Calculated properties

According to ωB97M-V//r2SCAN+rVV10, SiCl2/a-HfO2 with 6.7 surface OH groups per nm² (coverage 0.84 × 10¹⁴ cm⁻², molecular state) (remark: not checked against measurements; one small patch, and a learned potential made the glass; a bond of the surface opens) has a binding energy to the surface (negative if bound) of -1.80 eV.

At the B2GP-PLYP-D3(BJ)//ωB97X-D3(BJ) level, dissociative electron attachment to gas-phase TaCl5(OH2) yielding Cl⁻ and TaCl4(OH2) (remark: not checked against measurements) shows a thermochemical threshold at 0 K of 0.26 eV.

At the r2SCAN-D4//ωB97X-D3(BJ) level, the GaCl2(CO) + Cl⁺ + 2e⁻ channel in the electron ionization of gas-phase GaCl3(CO) (remark: not checked against measurements) shows a thermochemical threshold at 0 K of 17.27 eV.

According to r2SCAN-D4//ωB97X-D3(BJ), dissociative electron attachment to gas-phase ZnCl2(PH3) yielding Cl⁻ and ZnCl(PH3) (remark: not checked against measurements) has a thermochemical threshold at 0 K of 0.93 eV.

At the scalar-relativistic r2SCAN level, a two-atom system of uncharged Ga and Os in free space (lowest-energy electronic state found) shows an energy of the highest occupied orbital at an internuclear distance of 1.4 Å of -4.48 eV, an energy of the highest occupied orbital at an internuclear distance of 1.5 Å of -4.71 eV, an energy of the highest occupied orbital at an internuclear distance of 1.6 Å of -4.62 eV, an energy of the highest occupied orbital at an internuclear distance of 1.8 Å of -4.12 eV, an energy of the highest occupied orbital at an internuclear distance of 2 Å of -4.44 eV and an energy of the highest occupied orbital at an internuclear distance of 2.2 Å of -4.69 eV.

At the r2SCAN-D4//ωB97X-D3(BJ) level, the gas-phase dissociative electron attachment e⁻ + Ta(vinyl)F4 → Ta(vinyl)F3⁻ + F (remark: not checked against measurements) shows a thermochemical threshold at 0 K of 5.16 eV.

According to ωB97M-V//ωB97X-D3(BJ), the gas-phase dissociative electron attachment e⁻ + GeCl3(NCO) → GeCl3⁻ + NCO (remark: not checked against measurements) has a thermochemical threshold at 0 K of -0.02 eV.

According to DFT (LDA), wurtzite-structure AlN containing 8.33 at.% calcium and 8.33 at.% zirconium relative to total cations ((0001) layer biaxially strained by -2%, one Al40Ca4Zr4N48 quasirandom cell, no configurational averaging) (remark: the same calculation in r2SCAN+rVV10 missed its lab check) has an εxx^∞ (x ⊥ c) of 5.03 and a high-frequency relative permittivity ε∞ along c of 5.29.

At the r2SCAN+rVV10//rev-vdW-DF2 level, the dissociation of adsorbed CH3NCH2 into adsorbed CH2NCH2 and H on the Ni/Si-terminated NiSi(111) surface (remark: not checked against measurements) shows a reaction energy with each species adsorbed separately of -0.18 eV.

According to DFT (r2SCAN), interstitial H in amorphous InGaZnO4 of low density (5.24 g/cm³) (168-atom sample no. 6, Fermi level at the conduction band minimum, against ½H2) (remark: a learned potential made the glass; not checked against measurements; corrected for the glass's own relaxation) has a formation energy at the most stable site in charge state +1 of -1.08 eV.

According to rev-vdW-DF2//r2SCAN+rVV10, the reaction Al* + Ga(CH3)3(g) → [1 Ga in Al's place]* + Al(CH3)3(g) at a top Al atom (originally bonded to 3 O) on bare amorphous Al2O3 (1.11 nm² cell) (remark: not checked against measurements; one patch of a glass that a learned potential made) has a calculated reaction energy of the conversion reaction of 2.09 eV.

At the HSE06-D3(BJ)//r2SCAN+rVV10 level, the reaction Ga (adatom) + In (top layer) → Ga (top layer) + In (adatom) (an adatom's exchange into the top layer) on clean (110) face of InAs (1.57 nm² surface cell) (remark: not checked against measurements) shows a reaction energy of -0.31 eV.

At the harmonic transition-state theory on optB88-vdW//rev-vdW-DF2 level, Al(N(CH3)2)2F* → Al(N(CH3)2)2* + F* on the Al/Ir-terminated IrAl(110) surface (remark: the same calculation in rev-vdW-DF2 missed its lab check on barriers) shows a log10 k_fwd (s⁻¹) at 200 °C of 2.0, a log10 k_fwd (s⁻¹) at 300 °C of 4.0, a log10 k_fwd (s⁻¹) at 400 °C of 5.5, a lg(k_rev/s⁻¹) at 300 °C, site-normalised, unit coverages of 10.7 and a log10 γ at 300 °C, γ = reaction probability per gas-surface collision of 0.0.

At the r2SCAN+rVV10 level, polar orthorhombic (Pca21) ZrO2 with Sc on 12.5% of the cation sites and Ta on 12.5% of the cation sites (fully relaxed, single Zr24Sc4Ta4O64 SQS) (remark: not checked against measurements) shows a one third of the trace of the optical dielectric tensor of 5.11.

At the a collision-limit estimate on PBE0-D3(BJ) level, the gas-phase reaction Fe(triaz)3 → Fe(triaz)2 + triaz (triaz: 1,3-diisopropyltriazenido) (remark: not checked against measurements; the functionals disagree widely; a ground state's spin is unsure) shows an upper limit of log10 k∞ (k∞ in s⁻¹) at 200 °C of 8.3 and an upper limit of log10 k∞ (k∞ in s⁻¹) at 300 °C of 11.3.

At the HSE06 on r2SCAN geometries level, an O atom (bonded to 1 In and 2 Ga; 2.72 Å from the defect) at interstitial H (charge -1; as H on metal; nearest metals Ga at 1.7 Å, Ga at 1.8 Å, Ga at 2.3 Å, Ga at 2.8 Å and In at 3.3 Å) in indium gallium oxide (amorphous, 1 In per 5 Ga) (remark: such values missed their lab check; a learned potential made the glass; usually not the lowest form at this charge) shows an oxygen-17 quadrupolar coupling C_Q of 6.59 MHz.